First-principles data

| Formula | Case | Method | Remark | Result |
|---|---|---|---|---|
| α-gallium(III) nitride | vacancy–P defect pair (V<sub>N</sub>–P<sub>N</sub>), charge -1, atom: P with 4 Ga at 2.22 to 2.29 Å, part of the defect | PBEsol ΔSCF on r²SCAN geometries | such values missed their lab check, which had only other elements | P 2p binding energy minus that of phosphorus substituting for gallium in charge state +2 -5.95 eV |
| zinc-blende indium(III) phosphide | C at the P position, charge -1, atom: P with 4 In at 2.55 to 2.61 Å, 4.1 Å from the defect | r²SCAN ΔSCF | such values missed their lab check, which had only other elements; one k-point can split like atoms by about 0.3 eV | P 2p core-level shift relative to the perfect crystal -0.30 eV; P 2p initial-state CLS vs. defect-free bulk -0.28 eV; final-state contribution to the P 2p core-level shift relative to the perfect crystal -0.02 eV |